HSE06+TS (on r2SCAN+rVV10's structures) gives Au3F8 (space group P21/c) (scheme: MBD-FI, parts: layers) a HSE06 exfoliation energy E_exf with TS dispersion correction of 15.0 meV/Å².
HSE06+TS (on r2SCAN+rVV10's structures) gives CrTiTe4 (space group C2/m) (scheme: MBD-FI, parts: layers) a HSE06 exfoliation energy E_exf with TS dispersion correction of 25.21 meV/Å².
HSE06+TS predicts that Te3 Zr1 (space group P2_1/m, No. 11) (scheme: MBD-FI, parts: layers) has a HSE06 exfoliation energy E_exf with TS dispersion correction of 31.3 meV/Å².
HSE06+TS (on r2SCAN+rVV10's structures) predicts that Bi2 Pb2 Po2 S3 (space group P-3m1, No. 164) (scheme: MBD-FI, parts: layers) has a HSE06 exfoliation energy E_exf with TS dispersion correction of 21.6 meV/Å².
HSE06+TS (on r2SCAN+D4's structures, with its gain from restacking) gives Al1 Cu1 P2 S6 (space group R3, No. 146) (scheme: MBD-FI, parts: layers) a HSE06 exfoliation energy E_exf with TS dispersion correction of 20.9 meV/Å².
HSE06+TS (on r2SCAN+rVV10's structures) predicts that Bi1 Sb1 Te3 (space group R3m, No. 160) (scheme: MBD-FI, parts: layers) has a HSE06 exfoliation energy E_exf with TS dispersion correction of 16.9 meV/Å².
HSE06+TS (on r2SCAN+rVV10's structures) predicts that ordered BiTe0.5S2.5 (space group P2_1/m, No. 11) (scheme: MBD-FI, parts: layers) has a HSE06 exfoliation energy E_exf with TS dispersion correction of 27.4 meV/Å².
HSE06+TS (on r2SCAN+D4's structures) predicts that Nb3 Se2 (space group I4/mmm, No. 139) (scheme: MBD-FI, parts: layers) has a HSE06 exfoliation energy E_exf with TS dispersion correction of 67.5 meV/Å².